At the r2SCAN ΔSCF on r2SCAN+rVV10 geometries level, a surface Ir atom (bonded to 9 Ir, and to Cl of the adsorbate; 0.1 Å above the adsorbate-free surface's top heavy atom; one of 2 alike) beside intact adsorbed GaCl3 on clean Ir(111) surface (at a coverage of 0.98/nm²) (remark: its lab check passed, but had no case like this; at best metastable, as a reacted form is lower) shows a binding energy of the Ir 4f7/2 photoemission line (zero at the Fermi level, calibrated using one measured line) of 60.60 eV, an Ir 4f7/2 BE shift from the substrate signal of -0.21 eV, an initial-state part of BE(Ir 4f7/2) − BE(substrate Ir 4f7/2) of -0.27 eV and an Ir 4f7/2 XPS shift due to final-state effects, measured from the substrate's own peak of 0.06 eV.